Calculated properties

We ran GGA-PBE on Ti3NbC4 [Pm-3m] (remark: doubtful: it includes the strain energy of another functional's geometry) and found that its alloy formation enthalpy from the Fm-3m parent compounds TiC and NbC is -30.79 meV per atom.
We ran SevenNet-0 (machine-learned potential) on Ti₂NbC₃ [Immm] and found that its alloy formation enthalpy from the Fm-3m parent compounds TiC and NbC is -33.41 meV per atom.